Relaxed structures from a DFT study of the etch step *TiF + *O + HF(g) + H2O(g) → *TiF-F + *O-H + H2O(g) (HF splitting its H-F bond over TiF and O, with H2O as the proton's relay) on fluorinated rutile TiO2(110), with 5.2 terminal F and 5.2 bridging F per nm²

They can include metastable forms and reference structures, such as a clean host or a free molecule. Learned potentials proposed many of the starting structures, and made any amorphous part.

A slab (F13H15O73Ti36), relaxed in r2SCAN+rVV10 with the first 54 atoms held:
137
Lattice="10.9719 0 0 3.3121 10.4601 0 0 0 25" pbc="T T F"
H 0.694 0.504 6
H 3.074 2.247 6
H 5.455 3.991 6
H 7.835 5.734 6
H 10.216 7.477 6
H 12.597 9.221 6
H 6.2 1.511 6.433
O 2.484 1.582 6.391
O 4.865 3.325 6.391
H 8.581 3.255 6.433
H 10.962 4.998 6.433
O 7.245 5.068 6.391
H 2.371 6.741 6.433
O 9.626 6.812 6.391
H 4.751 8.485 6.433
O 12.007 8.555 6.391
H 7.132 10.228 6.433
O 3.415 10.299 6.391
O 6.676 0.872 7.001
O 9.057 2.615 7.001
O 11.438 4.358 7.001
O 2.846 6.102 7.001
O 5.227 7.845 7.001
O 7.608 9.588 7.001
Ti 0 0 8.27
Ti 5.486 0 8.27
O 9.032 0.152 8.27
O 4.321 1.591 8.27
Ti 2.381 1.743 8.27
Ti 7.867 1.743 8.27
O 11.413 1.895 8.27
O 6.701 3.335 8.27
Ti 4.761 3.487 8.27
Ti 10.247 3.487 8.27
O 2.821 3.639 8.27
O 9.082 5.078 8.27
Ti 1.656 5.23 8.27
Ti 7.142 5.23 8.27
O 5.202 5.382 8.27
O 11.463 6.821 8.27
Ti 4.037 6.973 8.27
Ti 9.523 6.973 8.27
O 7.583 7.125 8.27
O 2.871 8.565 8.27
Ti 6.417 8.717 8.27
Ti 11.903 8.717 8.27
O 9.963 8.869 8.27
O 5.252 10.308 8.27
O 6.676 0.872 9.538
O 9.057 2.615 9.538
O 11.438 4.358 9.538
O 2.846 6.102 9.538
O 5.227 7.845 9.538
O 7.608 9.588 9.538
O 2.403 1.735 10.281
O 4.787 3.481 10.279
O 7.165 5.222 10.28
O 9.549 6.967 10.28
O 11.928 8.711 10.28
O 3.335 10.45 10.28
O 8.618 0.722 11.53
Ti 6.677 0.855 11.495
O 4.758 0.996 11.544
O 11 2.467 11.529
Ti 9.057 2.595 11.499
O 7.141 2.743 11.54
O 2.409 4.209 11.528
Ti 11.438 4.342 11.499
O 9.521 4.486 11.54
O 4.79 5.955 11.539
Ti 2.846 6.083 11.492
O 11.902 6.229 11.537
O 7.171 7.696 11.526
Ti 5.233 7.832 11.509
O 3.314 7.973 11.547
O 9.551 9.44 11.538
Ti 7.607 9.568 11.511
O 5.692 9.716 11.541
Ti 1.167 0.836 11.572
Ti 3.54 2.571 11.584
Ti 5.92 4.316 11.561
Ti 8.302 6.056 11.581
Ti 10.678 7.798 11.568
Ti 13.07 9.546 11.56
O 2.398 1.731 12.822
O 4.779 3.472 12.816
O 7.162 5.225 12.821
O 9.538 6.967 12.821
O 11.928 8.702 12.821
O 3.328 10.457 12.82
O 6.691 0.864 13.513
O 9.073 2.602 13.517
O 11.454 4.349 13.517
O 2.85 6.081 13.509
O 5.268 7.849 13.53
O 7.608 9.56 13.537
O 9.015 0.16 14.747
Ti 7.935 1.654 14.719
Ti 10.311 3.407 14.699
Ti 1.726 5.143 14.718
O 5.2 5.387 14.75
Ti 4.108 6.894 14.665
Ti 8.856 10.385 14.686
O 4.354 1.547 14.805
O 11.417 1.916 14.758
O 6.738 3.295 14.798
O 2.821 3.656 14.763
O 9.119 5.041 14.799
O 11.5 6.783 14.797
O 7.584 7.145 14.805
O 2.919 8.53 14.789
Ti 6.483 8.641 14.803
O 9.975 8.882 14.778
O 5.284 10.269 14.841
Ti 2.432 1.679 14.928
Ti 4.826 3.418 14.894
Ti 7.198 5.159 14.899
Ti 9.58 6.909 14.911
Ti 11.957 8.641 14.863
Ti 3.369 10.394 14.88
F 6.697 0.855 16.011
F 9.08 2.593 16.014
F 11.455 4.34 16.016
F 2.869 6.09 16.009
F 5.234 7.75 16.013
F 7.671 9.577 16.029
F 10.855 0.096 16.625
F 4.744 3.524 16.645
F 11.963 8.724 16.649
F 2.358 1.846 16.663
F 7.129 5.238 16.651
F 9.546 6.985 16.664
F 5.585 9.601 17.835
H 13.527 8.629 17.913
H 4.764 9.172 18.057
O 3.373 8.405 18.373
H 3.292 7.492 18.659

A slab (F13H15O73Ti36), relaxed in r2SCAN+rVV10 with the first 54 atoms held:
137
Lattice="10.9719 0 0 3.3121 10.4601 0 0 0 25" pbc="T T F"
H 0.694 0.504 6
H 3.074 2.247 6
H 5.455 3.991 6
H 7.835 5.734 6
H 10.216 7.477 6
H 12.597 9.221 6
H 6.2 1.511 6.433
O 2.484 1.582 6.391
O 4.865 3.325 6.391
H 8.581 3.255 6.433
H 10.962 4.998 6.433
O 7.245 5.068 6.391
H 2.371 6.741 6.433
O 9.626 6.812 6.391
H 4.751 8.485 6.433
O 12.007 8.555 6.391
H 7.132 10.228 6.433
O 3.415 10.299 6.391
O 6.676 0.872 7.001
O 9.057 2.615 7.001
O 11.438 4.358 7.001
O 2.846 6.102 7.001
O 5.227 7.845 7.001
O 7.608 9.588 7.001
Ti 0 0 8.27
Ti 5.486 0 8.27
O 9.032 0.152 8.27
O 4.321 1.591 8.27
Ti 2.381 1.743 8.27
Ti 7.867 1.743 8.27
O 11.413 1.895 8.27
O 6.701 3.335 8.27
Ti 4.761 3.487 8.27
Ti 10.247 3.487 8.27
O 2.821 3.639 8.27
O 9.082 5.078 8.27
Ti 1.656 5.23 8.27
Ti 7.142 5.23 8.27
O 5.202 5.382 8.27
O 11.463 6.821 8.27
Ti 4.037 6.973 8.27
Ti 9.523 6.973 8.27
O 7.583 7.125 8.27
O 2.871 8.565 8.27
Ti 6.417 8.717 8.27
Ti 11.903 8.717 8.27
O 9.963 8.869 8.27
O 5.252 10.308 8.27
O 6.676 0.872 9.538
O 9.057 2.615 9.538
O 11.438 4.358 9.538
O 2.846 6.102 9.538
O 5.227 7.845 9.538
O 7.608 9.588 9.538
O 2.403 1.736 10.281
O 4.786 3.481 10.279
O 7.164 5.222 10.281
O 9.548 6.968 10.28
O 11.928 8.711 10.28
O 3.334 10.451 10.281
O 8.619 0.723 11.531
Ti 6.674 0.852 11.497
O 4.758 0.998 11.543
O 11 2.467 11.53
Ti 9.055 2.596 11.499
O 7.141 2.743 11.54
O 2.408 4.21 11.53
Ti 11.436 4.34 11.499
O 9.521 4.486 11.54
O 4.79 5.954 11.536
Ti 2.845 6.083 11.496
O 11.901 6.229 11.537
O 7.171 7.697 11.529
Ti 5.228 7.828 11.509
O 3.312 7.974 11.544
O 9.551 9.44 11.536
Ti 7.604 9.567 11.506
O 5.691 9.716 11.54
Ti 1.167 0.836 11.571
Ti 3.541 2.57 11.584
Ti 5.919 4.314 11.564
Ti 8.299 6.055 11.58
Ti 10.675 7.796 11.571
Ti 13.066 9.546 11.558
O 2.397 1.729 12.822
O 4.779 3.472 12.819
O 7.16 5.224 12.822
O 9.539 6.964 12.822
O 11.926 8.704 12.821
O 3.33 10.454 12.822
O 6.687 0.864 13.513
O 9.072 2.607 13.517
O 11.45 4.349 13.518
O 2.856 6.086 13.513
O 5.257 7.843 13.528
O 7.61 9.567 13.529
O 9.018 0.165 14.741
Ti 7.934 1.653 14.711
Ti 10.309 3.409 14.706
Ti 1.726 5.144 14.712
Ti 4.105 6.891 14.695
Ti 8.857 10.38 14.694
O 4.352 1.549 14.809
O 11.415 1.916 14.762
O 6.74 3.299 14.802
O 2.821 3.654 14.763
O 9.119 5.042 14.807
O 5.199 5.389 14.755
O 11.5 6.786 14.8
O 7.586 7.145 14.795
O 2.914 8.53 14.799
Ti 6.481 8.64 14.772
O 9.968 8.883 14.77
O 5.283 10.27 14.835
Ti 2.433 1.68 14.928
Ti 4.825 3.414 14.898
Ti 7.196 5.161 14.902
Ti 9.575 6.91 14.911
Ti 11.96 8.64 14.866
Ti 3.37 10.397 14.873
F 6.697 0.856 16.011
F 9.077 2.59 16.016
F 11.459 4.341 16.017
F 2.864 6.08 16.008
F 5.249 7.771 16.011
F 7.662 9.574 16.021
F 10.866 0.084 16.627
F 4.748 3.534 16.648
F 11.925 8.765 16.645
F 2.355 1.831 16.666
F 7.124 5.256 16.654
F 9.54 6.992 16.664
H 13.594 8.749 17.924
F 5.611 9.584 17.928
H 4.788 9.135 18.092
O 3.41 8.269 18.211
H 3.173 7.833 19.034

A slab (F13H15O73Ti36), relaxed in r2SCAN+rVV10 with the first 54 atoms held:
137
Lattice="10.9719 0 0 3.3121 10.4601 0 0 0 25" pbc="T T F"
H 0.694 0.504 6
H 3.074 2.247 6
H 5.455 3.991 6
H 7.835 5.734 6
H 10.216 7.477 6
H 12.597 9.221 6
H 6.2 1.511 6.433
O 2.484 1.582 6.391
O 4.865 3.325 6.391
H 8.581 3.255 6.433
H 10.962 4.998 6.433
O 7.245 5.068 6.391
H 2.371 6.741 6.433
O 9.626 6.812 6.391
H 4.751 8.485 6.433
O 12.007 8.555 6.391
H 7.132 10.228 6.433
O 3.415 10.299 6.391
O 6.676 0.872 7.001
O 9.057 2.615 7.001
O 11.438 4.358 7.001
O 2.846 6.102 7.001
O 5.227 7.845 7.001
O 7.608 9.588 7.001
Ti 0 0 8.27
Ti 5.486 0 8.27
O 9.032 0.152 8.27
O 4.321 1.591 8.27
Ti 2.381 1.743 8.27
Ti 7.867 1.743 8.27
O 11.413 1.895 8.27
O 6.701 3.335 8.27
Ti 4.761 3.487 8.27
Ti 10.247 3.487 8.27
O 2.821 3.639 8.27
O 9.082 5.078 8.27
Ti 1.656 5.23 8.27
Ti 7.142 5.23 8.27
O 5.202 5.382 8.27
O 11.463 6.821 8.27
Ti 4.037 6.973 8.27
Ti 9.523 6.973 8.27
O 7.583 7.125 8.27
O 2.871 8.565 8.27
Ti 6.417 8.717 8.27
Ti 11.903 8.717 8.27
O 9.963 8.869 8.27
O 5.252 10.308 8.27
O 6.676 0.872 9.538
O 9.057 2.615 9.538
O 11.438 4.358 9.538
O 2.846 6.102 9.538
O 5.227 7.845 9.538
O 7.608 9.588 9.538
O 2.407 1.732 10.279
O 4.789 3.475 10.278
O 7.167 5.218 10.28
O 9.551 6.964 10.28
O 11.932 8.705 10.28
O 3.334 10.447 10.28
O 8.622 0.723 11.534
Ti 6.677 0.85 11.489
O 4.76 0.996 11.543
O 11.004 2.463 11.519
Ti 9.067 2.598 11.511
O 2.408 4.207 11.531
Ti 11.438 4.332 11.514
O 9.524 4.485 11.543
O 4.792 5.951 11.522
Ti 2.849 6.082 11.493
O 7.172 7.694 11.524
Ti 5.229 7.822 11.5
O 3.312 7.97 11.546
O 9.552 9.437 11.519
Ti 7.613 9.566 11.499
O 5.694 9.712 11.545
Ti 1.176 0.83 11.576
Ti 3.544 2.57 11.578
O 7.145 2.74 11.557
Ti 5.926 4.313 11.566
Ti 8.304 6.056 11.576
O 11.903 6.226 11.557
Ti 10.682 7.796 11.573
Ti 13.072 9.55 11.554
O 2.391 1.734 12.819
O 4.77 3.482 12.815
O 7.16 5.225 12.819
O 9.538 6.965 12.822
O 11.916 8.718 12.82
O 3.334 10.452 12.819
O 6.685 0.829 13.504
O 9.125 2.607 13.528
O 11.442 4.304 13.541
O 2.885 6.073 13.511
O 5.257 7.813 13.519
O 7.639 9.557 13.52
Ti 7.943 1.656 14.639
O 6.735 3.287 14.748
Ti 1.724 5.136 14.671
Ti 4.109 6.875 14.725
Ti 6.485 8.63 14.7
Ti 8.869 10.37 14.726
O 9.052 0.168 14.766
O 4.367 1.541 14.785
O 11.415 1.896 14.837
Ti 10.328 3.387 14.835
O 2.821 3.634 14.786
O 9.129 5.034 14.815
O 5.208 5.388 14.787
O 11.51 6.784 14.781
O 7.59 7.126 14.792
O 2.908 8.507 14.766
O 9.967 8.874 14.785
O 5.302 10.26 14.773
Ti 2.451 1.667 14.929
Ti 4.828 3.407 14.891
Ti 7.212 5.146 14.901
Ti 9.58 6.896 14.911
Ti 11.966 8.636 14.861
Ti 3.381 10.368 14.878
F 6.713 0.855 16.002
F 8.97 2.61 16
F 11.484 4.401 16.025
F 2.866 6.079 16.006
F 5.246 7.83 16.017
F 7.63 9.567 16.022
F 4.786 3.478 16.646
F 11.921 8.783 16.639
F 3.358 10.351 16.641
F 2.443 1.692 16.674
F 7.146 5.201 16.655
F 9.546 6.985 16.664
F 10.794 2.546 17.788
H 12.453 10.353 17.932
H 10.174 1.867 18.049
O 9.108 0.718 18.431
H 8.184 0.874 18.642

A slab (F13H13O72Ti36), relaxed in r2SCAN+rVV10 with the first 54 atoms held:
134
Lattice="10.9719 0 0 3.3121 10.4601 0 0 0 25" pbc="T T F"
H 0.694 0.504 6
H 3.074 2.247 6
H 5.455 3.991 6
H 7.835 5.734 6
H 10.216 7.477 6
H 12.597 9.221 6
H 6.2 1.511 6.433
O 2.484 1.582 6.391
O 4.865 3.325 6.391
H 8.581 3.255 6.433
H 10.962 4.998 6.433
O 7.245 5.068 6.391
H 2.371 6.741 6.433
O 9.626 6.812 6.391
H 4.751 8.485 6.433
O 12.007 8.555 6.391
H 7.132 10.228 6.433
O 3.415 10.299 6.391
O 6.676 0.872 7.001
O 9.057 2.615 7.001
O 11.438 4.358 7.001
O 2.846 6.102 7.001
O 5.227 7.845 7.001
O 7.608 9.588 7.001
Ti 0 0 8.27
Ti 5.486 0 8.27
O 9.032 0.152 8.27
O 4.321 1.591 8.27
Ti 2.381 1.743 8.27
Ti 7.867 1.743 8.27
O 11.413 1.895 8.27
O 6.701 3.335 8.27
Ti 4.761 3.487 8.27
Ti 10.247 3.487 8.27
O 2.821 3.639 8.27
O 9.082 5.078 8.27
Ti 1.656 5.23 8.27
Ti 7.142 5.23 8.27
O 5.202 5.382 8.27
O 11.463 6.821 8.27
Ti 4.037 6.973 8.27
Ti 9.523 6.973 8.27
O 7.583 7.125 8.27
O 2.871 8.565 8.27
Ti 6.417 8.717 8.27
Ti 11.903 8.717 8.27
O 9.963 8.869 8.27
O 5.252 10.308 8.27
O 6.676 0.872 9.538
O 9.057 2.615 9.538
O 11.438 4.358 9.538
O 2.846 6.102 9.538
O 5.227 7.845 9.538
O 7.608 9.588 9.538
O 2.421 1.752 10.282
O 4.769 3.471 10.284
O 7.167 5.228 10.28
O 9.543 6.967 10.277
O 11.909 8.695 10.276
O 3.327 10.451 10.261
O 8.618 0.725 11.528
Ti 6.707 0.845 11.499
O 4.761 1.007 11.549
O 11.002 2.469 11.52
Ti 3.589 2.607 11.503
Ti 9.061 2.627 11.501
O 7.143 2.746 11.544
Ti 11.464 4.326 11.494
O 9.528 4.488 11.549
O 4.792 5.96 11.538
Ti 2.849 6.114 11.504
Ti 8.356 6.104 11.543
Ti 5.244 7.822 11.489
O 3.31 7.971 11.525
O 9.549 9.445 11.538
Ti 7.605 9.608 11.492
O 5.695 9.719 11.524
Ti 1.168 0.831 11.626
O 2.413 4.213 11.556
Ti 5.971 4.348 11.623
O 11.904 6.225 11.557
O 7.168 7.702 11.554
Ti 10.749 7.851 11.555
Ti 13.148 9.609 11.587
O 4.781 3.489 12.815
O 7.161 5.219 12.815
O 9.549 6.967 12.804
O 11.931 8.712 12.835
O 3.337 10.438 12.765
O 2.363 1.71 12.865
O 6.709 0.862 13.527
O 9.1 2.576 13.52
O 11.466 4.295 13.532
O 2.87 6.149 13.54
O 5.194 7.88 13.526
O 7.595 9.619 13.515
Ti 6.526 8.567 14.626
Ti 7.924 1.675 14.698
Ti 1.669 5.238 14.676
O 7.609 7.12 14.705
O 9.938 8.901 14.735
Ti 8.873 10.368 14.745
O 4.329 1.587 14.809
Ti 2.443 1.841 14.827
O 6.733 3.305 14.773
Ti 10.326 3.375 14.751
O 2.831 3.687 14.774
O 9.138 5.052 14.772
O 5.197 5.423 14.77
O 11.519 6.784 14.769
Ti 4.099 6.925 14.792
O 9.042 0.184 14.888
O 11.352 1.84 14.937
Ti 4.825 3.452 14.904
Ti 7.234 5.144 14.887
Ti 9.605 6.917 14.858
Ti 12.047 8.713 14.851
O 2.924 8.599 14.99
O 5.338 10.262 15.128
Ti 10.902 0.035 15.769
F 6.665 0.882 16.023
F 8.973 2.742 15.995
F 11.466 4.365 16.016
F 2.855 6.072 16.034
F 5.371 7.744 16.012
F 7.645 9.522 16.012
H 5.579 10.237 16.076
F 2.333 1.781 16.629
F 7.148 5.279 16.633
F 9.506 7.019 16.608
F 11.804 8.731 16.612
F 4.778 3.538 16.656
F 10.104 0.886 17.073
F 4.046 9.618 17.1

A slab (F13H13O72Ti36), relaxed in r2SCAN+rVV10 with the first 54 atoms held:
134
Lattice="10.9719 0 0 3.3121 10.4601 0 0 0 25" pbc="T T F"
H 0.694 0.504 6
H 3.074 2.247 6
H 5.455 3.991 6
H 7.835 5.734 6
H 10.216 7.477 6
H 12.597 9.221 6
H 6.2 1.511 6.433
O 2.484 1.582 6.391
O 4.865 3.325 6.391
H 8.581 3.255 6.433
H 10.962 4.998 6.433
O 7.245 5.068 6.391
H 2.371 6.741 6.433
O 9.626 6.812 6.391
H 4.751 8.485 6.433
O 12.007 8.555 6.391
H 7.132 10.228 6.433
O 3.415 10.299 6.391
O 6.676 0.872 7.001
O 9.057 2.615 7.001
O 11.438 4.358 7.001
O 2.846 6.102 7.001
O 5.227 7.845 7.001
O 7.608 9.588 7.001
Ti 0 0 8.27
Ti 5.486 0 8.27
O 9.032 0.152 8.27
O 4.321 1.591 8.27
Ti 2.381 1.743 8.27
Ti 7.867 1.743 8.27
O 11.413 1.895 8.27
O 6.701 3.335 8.27
Ti 4.761 3.487 8.27
Ti 10.247 3.487 8.27
O 2.821 3.639 8.27
O 9.082 5.078 8.27
Ti 1.656 5.23 8.27
Ti 7.142 5.23 8.27
O 5.202 5.382 8.27
O 11.463 6.821 8.27
Ti 4.037 6.973 8.27
Ti 9.523 6.973 8.27
O 7.583 7.125 8.27
O 2.871 8.565 8.27
Ti 6.417 8.717 8.27
Ti 11.903 8.717 8.27
O 9.963 8.869 8.27
O 5.252 10.308 8.27
O 6.676 0.872 9.538
O 9.057 2.615 9.538
O 11.438 4.358 9.538
O 2.846 6.102 9.538
O 5.227 7.845 9.538
O 7.608 9.588 9.538
O 2.423 1.745 10.273
O 4.781 3.47 10.281
O 7.176 5.222 10.28
O 9.557 6.966 10.283
O 11.914 8.689 10.285
O 3.338 10.442 10.262
O 8.616 0.719 11.505
Ti 6.692 0.831 11.49
O 11.004 2.464 11.51
Ti 3.55 2.579 11.519
Ti 9.059 2.606 11.488
O 2.413 4.211 11.545
Ti 11.451 4.316 11.507
O 4.79 5.951 11.531
Ti 2.839 6.105 11.497
O 7.174 7.696 11.534
Ti 5.242 7.807 11.498
Ti 10.709 7.818 11.538
O 3.314 7.968 11.536
O 9.555 9.437 11.534
Ti 7.598 9.588 11.501
O 5.697 9.714 11.547
Ti 1.148 0.812 11.629
O 4.763 0.997 11.552
O 7.148 2.741 11.562
Ti 5.939 4.321 11.592
O 9.525 4.48 11.556
Ti 8.324 6.071 11.578
O 11.903 6.224 11.567
Ti 13.127 9.592 11.583
O 2.38 1.727 12.835
O 4.781 3.482 12.813
O 7.151 5.226 12.815
O 9.551 6.965 12.811
O 14.277 10.456 12.764
O 11.951 8.73 12.871
O 6.724 0.825 13.512
O 9.123 2.539 13.518
O 11.462 4.265 13.539
O 2.865 6.123 13.531
O 5.231 7.842 13.524
O 7.63 9.574 13.528
Ti 7.808 1.851 14.623
O 6.727 3.31 14.727
Ti 1.705 5.15 14.673
Ti 6.447 8.696 14.688
Ti 2.481 1.632 14.843
O 4.359 1.557 14.784
Ti 10.378 3.286 14.793
O 2.827 3.636 14.777
O 9.105 5.04 14.788
O 5.185 5.39 14.753
O 11.525 6.743 14.77
Ti 4.119 6.886 14.752
O 7.614 7.129 14.765
Ti 12.061 8.562 14.827
O 9.989 8.871 14.769
Ti 8.925 10.311 14.753
O 11.395 1.82 14.925
Ti 4.751 3.437 14.883
Ti 7.216 5.255 14.893
Ti 9.571 6.866 14.884
O 5.304 10.232 14.889
O 2.975 8.593 14.988
O 8.994 0.163 15.116
Ti 3.5 10.333 15.782
F 6.676 0.901 16.009
F 8.985 2.686 16.001
F 11.47 4.338 16.026
F 2.866 6.053 16.017
F 5.378 7.683 16.001
F 7.666 9.545 16.024
H 8.772 0.181 16.069
F 2.344 1.712 16.62
F 4.816 3.494 16.636
F 7.103 5.196 16.642
F 9.564 6.987 16.636
F 11.867 8.666 16.616
F 10.33 0.793 17.073
F 4.273 9.512 17.115

A slab (F13H13O72Ti36), relaxed in r2SCAN+rVV10 with the first 54 atoms held:
134
Lattice="10.9719 0 0 3.3121 10.4601 0 0 0 25" pbc="T T F"
H 0.694 0.504 6
H 3.074 2.247 6
H 5.455 3.991 6
H 7.835 5.734 6
H 10.216 7.477 6
H 12.597 9.221 6
H 6.2 1.511 6.433
O 2.484 1.582 6.391
O 4.865 3.325 6.391
H 8.581 3.255 6.433
H 10.962 4.998 6.433
O 7.245 5.068 6.391
H 2.371 6.741 6.433
O 9.626 6.812 6.391
H 4.751 8.485 6.433
O 12.007 8.555 6.391
H 7.132 10.228 6.433
O 3.415 10.299 6.391
O 6.676 0.872 7.001
O 9.057 2.615 7.001
O 11.438 4.358 7.001
O 2.846 6.102 7.001
O 5.227 7.845 7.001
O 7.608 9.588 7.001
Ti 0 0 8.27
Ti 5.486 0 8.27
O 9.032 0.152 8.27
O 4.321 1.591 8.27
Ti 2.381 1.743 8.27
Ti 7.867 1.743 8.27
O 11.413 1.895 8.27
O 6.701 3.335 8.27
Ti 4.761 3.487 8.27
Ti 10.247 3.487 8.27
O 2.821 3.639 8.27
O 9.082 5.078 8.27
Ti 1.656 5.23 8.27
Ti 7.142 5.23 8.27
O 5.202 5.382 8.27
O 11.463 6.821 8.27
Ti 4.037 6.973 8.27
Ti 9.523 6.973 8.27
O 7.583 7.125 8.27
O 2.871 8.565 8.27
Ti 6.417 8.717 8.27
Ti 11.903 8.717 8.27
O 9.963 8.869 8.27
O 5.252 10.308 8.27
O 6.676 0.872 9.538
O 9.057 2.615 9.538
O 11.438 4.358 9.538
O 2.846 6.102 9.538
O 5.227 7.845 9.538
O 7.608 9.588 9.538
O 2.424 1.739 10.284
O 4.777 3.466 10.283
O 7.16 5.21 10.28
O 9.552 6.964 10.28
O 11.908 8.691 10.274
O 3.342 10.445 10.262
O 8.625 0.722 11.51
Ti 6.719 0.853 11.507
O 11.01 2.472 11.506
Ti 3.613 2.62 11.538
Ti 9.074 2.614 11.488
O 2.415 4.208 11.534
Ti 11.478 4.338 11.489
O 4.794 5.953 11.534
Ti 2.86 6.114 11.502
O 7.176 7.699 11.531
Ti 5.265 7.827 11.499
Ti 10.77 7.864 11.518
O 3.316 7.97 11.548
O 9.554 9.44 11.545
Ti 7.616 9.6 11.497
O 5.7 9.715 11.536
Ti 1.191 0.851 11.583
O 4.77 1 11.567
O 7.15 2.74 11.556
Ti 5.999 4.367 11.577
O 9.526 4.482 11.562
Ti 8.387 6.113 11.592
O 11.908 6.229 11.552
Ti 13.178 9.62 11.629
O 0.022 0.017 12.764
O 4.777 3.469 12.811
O 7.159 5.232 12.814
O 9.538 6.965 12.812
O 11.936 8.724 12.835
O 2.371 1.715 12.87
O 6.77 0.83 13.539
O 9.122 2.538 13.518
O 11.481 4.308 13.512
O 2.866 6.086 13.528
O 5.241 7.85 13.524
O 7.595 9.587 13.53
Ti 10.175 3.586 14.623
O 9.112 5.056 14.725
Ti 4.059 6.951 14.689
Ti 8.872 10.4 14.673
O 4.391 1.518 14.769
Ti 2.495 1.556 14.826
Ti 8.031 1.569 14.793
O 6.744 3.312 14.788
O 2.825 3.625 14.768
Ti 1.772 5.074 14.752
O 5.203 5.363 14.765
O 11.498 6.785 14.784
O 7.594 7.155 14.752
Ti 6.488 8.622 14.752
Ti 11.991 8.599 14.843
O 9.979 8.873 14.778
O 9.122 0.156 14.924
Ti 4.862 3.42 14.883
Ti 7.108 5.177 14.894
Ti 9.587 6.979 14.883
O 2.942 8.503 14.889
O 5.208 10.228 14.986
O 11.427 1.944 15.117
Ti 3.39 10.255 15.781
F 6.699 0.844 16.026
F 9.024 2.714 16.001
F 11.423 4.377 16.009
F 2.883 6.042 16.024
F 5.348 7.662 16.001
F 7.661 9.565 16.017
H 11.48 2.164 16.069
F 2.455 1.773 16.615
F 4.75 3.461 16.636
F 7.202 5.267 16.642
F 9.514 6.933 16.635
F 11.962 8.753 16.621
F 10.42 0.861 17.073
F 3.942 9.272 17.113

A slab (F13H13O72Ti36), relaxed in r2SCAN+rVV10 with the first 54 atoms held:
134
Lattice="10.9719 0 0 3.3121 10.4601 0 0 0 25" pbc="T T F"
H 0.694 0.504 6
H 3.074 2.247 6
H 5.455 3.991 6
H 7.835 5.734 6
H 10.216 7.477 6
H 12.597 9.221 6
H 6.2 1.511 6.433
O 2.484 1.582 6.391
O 4.865 3.325 6.391
H 8.581 3.255 6.433
H 10.962 4.998 6.433
O 7.245 5.068 6.391
H 2.371 6.741 6.433
O 9.626 6.812 6.391
H 4.751 8.485 6.433
O 12.007 8.555 6.391
H 7.132 10.228 6.433
O 3.415 10.299 6.391
O 6.676 0.872 7.001
O 9.057 2.615 7.001
O 11.438 4.358 7.001
O 2.846 6.102 7.001
O 5.227 7.845 7.001
O 7.608 9.588 7.001
Ti 0 0 8.27
Ti 5.486 0 8.27
O 9.032 0.152 8.27
O 4.321 1.591 8.27
Ti 2.381 1.743 8.27
Ti 7.867 1.743 8.27
O 11.413 1.895 8.27
O 6.701 3.335 8.27
Ti 4.761 3.487 8.27
Ti 10.247 3.487 8.27
O 2.821 3.639 8.27
O 9.082 5.078 8.27
Ti 1.656 5.23 8.27
Ti 7.142 5.23 8.27
O 5.202 5.382 8.27
O 11.463 6.821 8.27
Ti 4.037 6.973 8.27
Ti 9.523 6.973 8.27
O 7.583 7.125 8.27
O 2.871 8.565 8.27
Ti 6.417 8.717 8.27
Ti 11.903 8.717 8.27
O 9.963 8.869 8.27
O 5.252 10.308 8.27
O 6.676 0.872 9.538
O 9.057 2.615 9.538
O 11.438 4.358 9.538
O 2.846 6.102 9.538
O 5.227 7.845 9.538
O 7.608 9.588 9.538
O 2.42 1.747 10.276
O 4.78 3.479 10.277
O 7.155 5.22 10.281
O 9.553 6.976 10.282
O 11.902 8.695 10.284
O 3.336 10.457 10.261
O 8.62 0.725 11.52
Ti 6.702 0.839 11.494
O 11.003 2.472 11.529
Ti 9.048 2.618 11.5
O 7.141 2.741 11.549
O 2.409 4.216 11.539
Ti 5.95 4.341 11.54
Ti 11.456 4.324 11.499
O 9.522 4.487 11.545
Ti 2.831 6.111 11.492
O 11.898 6.233 11.549
O 7.167 7.701 11.538
Ti 5.245 7.823 11.489
Ti 10.722 7.832 11.5
O 3.311 7.974 11.524
Ti 7.597 9.591 11.504
O 5.696 9.72 11.525
Ti 1.161 0.832 11.586
O 4.767 1 11.558
Ti 3.563 2.587 11.56
O 4.79 5.961 11.554
Ti 8.341 6.086 11.627
O 9.55 9.44 11.555
Ti 13.146 9.603 11.628
O 2.391 1.728 12.837
O 4.776 3.472 12.804
O 7.162 5.221 12.817
O 9.53 6.966 12.814
O 3.339 10.44 12.765
O 11.956 8.735 12.867
O 6.741 0.834 13.532
O 9.093 2.571 13.521
O 11.449 4.334 13.528
O 2.833 6.133 13.515
O 5.215 7.897 13.527
O 7.567 9.59 13.54
Ti 4.157 6.832 14.628
Ti 10.303 3.421 14.699
O 2.812 3.684 14.737
Ti 1.729 5.141 14.744
O 5.213 5.366 14.706
Ti 8.797 10.458 14.677
O 4.352 1.536 14.769
Ti 7.959 1.643 14.751
O 6.723 3.284 14.773
O 9.114 5.049 14.772
O 11.478 6.821 14.809
O 7.559 7.153 14.771
Ti 6.454 8.653 14.792
Ti 11.804 8.694 14.829
O 9.928 8.884 14.774
O 9.115 0.204 14.94
Ti 2.351 1.615 14.854
O 11.392 1.905 14.89
Ti 4.799 3.401 14.859
Ti 7.207 5.124 14.889
Ti 9.545 6.914 14.903
O 5.218 10.278 14.992
O 2.902 8.479 15.129
Ti 10.969 0.089 15.771
F 6.672 0.856 16.017
F 8.974 2.744 15.995
F 11.444 4.381 16.023
F 2.911 6.056 16.012
F 5.292 7.687 16.013
F 7.646 9.581 16.035
H 2.854 8.242 16.078
F 2.412 1.853 16.614
F 4.74 3.528 16.609
F 7.108 5.251 16.635
F 11.894 8.782 16.631
F 9.484 6.983 16.655
F 10.402 1.107 17.076
F 3.905 9.518 17.101
